Simulation summary

Task: estimate the r2SCAN result for the (100) face of YRh₂B₂C (I4/mmm, tetragonal) (9.4 Å film).
Answer: surface energy γ 2.02 J/m2

Q: What does r2SCAN give for the (100) face of ZrMoSi (Pnma, orthorhombic) (10.4 Å film)?
A: The surface energy γ is 3.02 J/m2.

Task: estimate the r2SCAN+SOC result for the (101̄0) face of ScCuIn (P6̄2m, hexagonal) (19.0 Å film) (remark: doubtful: it includes the strain energy of another functional's geometry).
Answer: surface energy γ 1.55 J/m2

Q: What does PET-OMat-S (machine-learned potential) give for the (100) face of HfNb₂Si₂ (P4/mbm, tetragonal) (6.8 Å film)?
A: The surface energy γ is 2.39 J/m2.

Task: estimate the HSE06 result for the (112̄0) face of LaCu₂InO₄ (P3̄m1, trigonal) (9.0 Å film).
Answer: surface energy γ 0.53 J/m2

Task: estimate the LDA result for the (100) surface of alpha-V2O5 (Pmmn) (5.3 Å film) (remark: doubtful: it includes the strain energy of another functional's geometry).
Answer: surface energy γ 0.50 J/m2

Q: What does MACE-MPA-0+D3(BJ) (machine-learned potential) give for the (010) surface of In4GaAs4Sb (Cm) (8.6 Å film)?
A: The surface energy γ is 0.62 J/m2.

Task: estimate the PBEsol result for the (112̄0) face of Ba₃SnN (P6₃/mmc, hexagonal) (11.3 Å film).
Answer: surface energy γ 0.50 J/m2

Q: What does LDA give for the (110) face of Hf₃ZrRh₂ (P4/mmm, tetragonal) (9.2 Å film) (remark: doubtful: it includes the strain energy of another functional's geometry)?
A: The surface energy γ is 1.93 J/m2.

Task: estimate the HSE06 result for the (010) face of Y₄AlSe₂ (Cmcm, orthorhombic) (13.2 Å film) (remark: doubtful: it includes the strain energy of another functional's geometry).
Answer: surface energy γ 0.97 J/m2

Task: estimate the HSE06 result for the (100) face of Sr₂PtZn (P2₁/m, monoclinic) (17.3 Å film) (remark: doubtful: it includes the strain energy of another functional's geometry).
Answer: surface energy γ 0.50 J/m2

Q: What does HISS give for the (100) face of Cs₃Ag₂Cl₃Br₂ (I4/mmm, tetragonal) (7.7 Å film) (remark: doubtful: it includes the strain energy of another functional's geometry)?
A: The surface energy γ is 0.13 J/m2.